r2SCAN gives V_N^{0} in YHfN2 (space group R-3m, No. 166) (under nitrogen-rich conditions) an E_form of 4.43 eV.
r2SCAN gives V_O^{0} in K3BiPa2O9 (space group Cmmm, No. 65) (under oxygen-rich conditions) an E_form of 1.79 eV.
r2SCAN predicts that a neutral Se vacancy in ThMo6Se8 (space group R-3) (Se-rich) has an E_form of 3.14 eV.
r2SCAN gives a neutral Nb vacancy in Nb3Ru (space group P4/mmm) (Nb-rich) an E_form of 2.09 eV.
r2SCAN gives V_Ni^{0} in LaNi2Pt3 (space group P6/mmm, No. 191) (under nickel-rich conditions) an E_form of 0.62 eV.
r²SCAN+rVV10 predicts that a neutral Ag vacancy in TlAgMg3Te5 (space group P1) (Ag-rich) has an E_form of 1.13 eV.
r2SCAN gives a neutral N vacancy in ZrAlCN (space group P3m1) (N-rich) an E_form of 3.77 eV.
r2SCAN gives V_O^{0} in CaPtSiO5 (space group Pbam, No. 55) (under oxygen-rich conditions) an E_form of 2.45 eV.
r2SCAN predicts that V_O^{0} in Sr2HfTaO6 (space group P21/c, No. 14) (under oxygen-rich conditions) has an E_form of 6.66 eV.
r2SCAN predicts that V_C^{0} in Nb10C7 (space group C2/m, No. 12) (under carbon-rich conditions) has an E_form of 1.54 eV.
r²SCAN+rVV10 predicts that V_Te^{0} in RuTeS (space group P213, No. 198) (under tellurium-rich conditions) has an E_form of 4.10 eV.
r2SCAN predicts that a neutral Si vacancy in 3C-SiC (space group F-43m) (Si-rich) has an E_form of 7.57 eV.
r2SCAN gives a neutral O vacancy in Al2Mo3O12 (space group Pbcn) (O-rich) an E_form of 5.22 eV.
PBEsol predicts that V_Pt^{0} in LaPt3Be2 (space group P6/mmm, No. 191) (under platinum-rich conditions) has an E_form of 3.06 eV.
r2SCAN gives V_Ga^{0} in Sc2RhGa (space group Fm-3m, No. 225) (under gallium-rich conditions) an E_form of 1.36 eV.
r²SCAN+rVV10 predicts that V_Te^{0} in Na2BaHgTe2 (space group P-3m1, No. 164) (under tellurium-rich conditions) has an E_form of 3.79 eV.